Calculated properties

According to r²SCAN, InRh<sub>2</sub>CaSi (I4mm) (5 GPa) has a lowest optical phonon frequency at Γ (imaginary shown as negative) of 126.5 cm-1.

At the PET-MAD-S 1.6 (machine-learned potential) level, InCaN (P4/nmm) (at the lattice parameters of SrInN) shows a lowest optical phonon frequency at Γ (imaginary shown as negative) of 76.06 cm-1.

According to r²SCAN, NbAg2 (P6/mmm) has a cell parameter a of 4.690 Å, a lattice parameter c of 2.699 Å, a mass density of 9.968 g/cm^3, a mean nearest-neighbour distance of 2.699 Å and an average nearest-neighbor distance around Ag (CN = 11) of 2.879 Å.

According to MGGAC, ilmenite-type MnNiO3 (R-3) (-3% biaxial strain in the (0001) plane) has a max. atomic spin moment m<sub>s</sub> of 2.681 Bohr magnetons. Experimentally, unstrained MnNiO3 (R-3) has an ordered moment of 2.2 μB (for Mn, neutron diffraction).

According to r²SCAN, Zn<sub>2</sub>Pt<sub>2</sub>IrNiTa<sub>2</sub> (C222) (-0.8% (001) biaxial strain) (remark: without LO-TO splitting) has a highest phonon wavenumber at q = 0 (without LO–TO splitting) of 231 cm-1.

According to HSE, Hg<sub>3</sub>Cd<sub>3</sub>S<sub>4</sub>Se<sub>2</sub> (P3m1) has a computed band gap of 0.58 eV.

According to PET-OMAD-S (machine-learned potential), Mo<sub>2</sub>Nb<sub>2</sub>TiN<sub>5</sub> (P3m1) has a mean atomic volume of 10.1 Å^3/atom.

At the r2SCAN+SOC level, Cd<sub>2</sub>MgSeSTe (Cm) (remark: doubtful: it includes the strain energy of another functional's geometry) shows an enthalpy of formation of -0.91 eV atom⁻¹.

According to GGA-PBEsol, Zn2SeTe (Pmc21) has a hole effective mass m<sub>h</sub>* harmonically averaged over directions of 0.232 m_0, a G<sub>Hill</sub> of 25.49 GPa, a Young's modulus (Voigt–Reuss–Hill average) of 66.48 GPa, a Poisson's ratio (Voigt–Reuss–Hill average) of 0.304 and a polycrystalline longitudinal sound velocity of 4.024 km s⁻¹.

At the PET-OMAD-S (machine-learned potential) level, PbS (F-43m) shows a maximum zone-centre vibrational frequency of the computational cell of 215.2 cm-1.

According to PET-OMAD-S (machine-learned potential), PtPd<sub>2</sub>K<sub>2</sub>Te<sub>4</sub> (C2/m) has an incompressibility of 19 GPa.

According to vdW-DF2, RbClF<sub>2</sub> (R-3m) has a mean atomic volume of 27.1 Å^3/atom.